{"formula": "AgMo6Se8", "sg": "R-3, No. 148", "xc": "r²SCAN", "remark": "the magnetic order is undecided", "magnetic moment per atom [Bohr magnetons per atom]": 0.00}
{"formula": "Pb2OF2", "sg": "P42/nmc, No. 137", "xc": "HSE", "calculated VBM–CBM gap [eV]": 3.97}
{"formula": "ZrVGe", "sg": "I4/mmm", "case": "(001) surface", "xc": "r²SCAN", "remark": "on (001), with the saddle 0.09 eV below the gas", "dissociative adsorption barrier of gas-phase H2 (r2SCAN) [eV]": 0}
{"formula": "BaMg5Cu2", "sg": "Immm", "case": "(100) surface", "xc": "r²SCAN", "work function [eV]": 3.29}
{"formula": "rocksalt lead telluride", "sg": "Fm-3m, No. 225", "measured": "bulk modulus 39.8 GPa", "xc": "r2SCAN+rVV10", "incompressibility [GPa]": 45}
{"formula": "Zr5Ga3", "sg": "I4/mcm, No. 140", "xc": "r²SCAN", "theoretical density [g cm⁻³]": 6.89, "formation energy ΔEcp relative to the most competing phases [meV/atom]": -5, "atomization energy per atom [eV per atom]": 5.21, "DOS at EF [per eV per atom]": 0.59}
{"formula": "A15 triniobium aluminide (1 1 0)", "sg": "Pm-3n, No. 223", "xc": "r²SCAN", "surface energy γ [J/m²]": 2.40}
{"formula": "Ba3Ti3O6(BO3)2", "sg": "P-62m", "case": "neutral O vacancy, O-rich", "xc": "r²SCAN", "formation energy E_f [eV]": 4.37}
{"formula": "Cs4KBi4", "sg": "C2/m", "case": "(401) surface", "xc": "r2SCAN+rVV10", "surface energy γ [J/m²]": 0.25}
{"formula": "La4Rh2Br3", "sg": "P-3m1", "xc": "r2SCAN+rVV10", "theoretical density [g cm⁻³]": 6.14, "formation energy ΔEcp relative to the most competing phases [meV/atom]": 38, "atomization energy per atom [eV per atom]": 5.08, "DOS at EF [per eV per atom]": 0.55}
{"formula": "Bi3AlS6", "sg": "P21/m, No. 11", "xc": "G0W0 from r2SCAN (with r2SCAN's spin-orbit coupling added)", "calculated lowest direct energy gap at the G0W0 level including spin–orbit interaction [eV]": 1.55, "calculated ΔEg (direct minus fundamental, SOC-corrected G0W0) [eV]": 0.09}
{"formula": "NdFe12B6", "sg": "R-3m", "xc": "r²SCAN", "formation energy from the elements [eV per atom]": -0.17}